Co1 F4 Fe1 [Cmmm, orthorhombic]
functional: revPBE
net spin moment: 0.23 μB/atom